α-cristobalite SiO2(101) slab bearing 4.9 single silanols (≡Si-OH) per square nanometer of surface, band of the Si-O stretch of OH bonded to Si (mixed with the motion of the slab's own bonds; bend of OH bonded to Si; 2 modes per cell) at the reacting site before the step O-SiMe3* + ZnEt2 → O-ZnEt* + SiMe3Et (earlier: SiMe3(NMe2) binds at O-H and loses NMe2 as HNMe2), 1.6 nm² supercell / PBEsol / d_avg of the bonds involved in the stretching mode: 1.634 Å
amorphous 1:3:6 indium-gallium-zinc oxide, O atom (bonded to 1 In and 3 Zn; to 1 In, 1 Ga and 2 Zn without the defect; 3.60 Å from the defect) at an O vacancy (charge 0; the missing O was bonded to 2 Ga and 1 Zn; nearest metals Ga at 1.0 Å, Ga at 2.0 Å, Zn at 2.4 Å, Zn at 3.1 Å and Zn at 3.6 Å) / r²SCAN (remark: such values missed their lab check; a learned potential made the glass; the sign means little, as η is near 1) / ¹⁷O quadrupolar coupling constant C_Q: -1.79 MHz / EFG tensor asymmetry: 0.92
cubic SiC (3C, F-43m) with 3.12% of the silicon atoms replaced by cadmium (1.5×10²¹ cm⁻³), periodically doped with neutral impurities, r2SCAN cell parameters from before doping, excluding SOC / TASK on r²SCAN geometries (remark: not checked against measurements; the valence band edge is ill-defined) / theoretical band-centre energy of the second-lowest minority-spin gap-state band, referenced to the VBM: 0.72 eV / theoretical bottom of the second-lowest minority-spin impurity band in the gap above the valence band edge: 0.63 eV / theoretical maximum energy of the second-lowest minority-spin in-gap impurity band above the VBM: 0.83 eV / occupation of the second minority-spin in-gap impurity band counted up from the lowest: 4 % / localisation on Cd of the second-lowest minority-spin in-gap impurity band: 18 % / weight of the second-lowest minority-spin in-gap impurity band on the atoms neighboring Cd: 38 %
wurtzite gallium nitride in P6_3mc, F at the N position adjacent to Mg at the Ga position, charge 0, spin 1/2, about C1 symmetry, nucleus: N with 4 Ga at 1.94 to 1.96 Å, 1.96 Å from the atom with the most spin / r²SCAN on HSE06 geometries (remark: this charge is never the stable one; in a test radical the isotropic part was over 25% off the all-electron value) / ¹⁴N Fermi contact hyperfine constant: 28.4 MHz / ¹⁴N anisotropic hyperfine constant b (A∥ = a + 2b): 3.00 MHz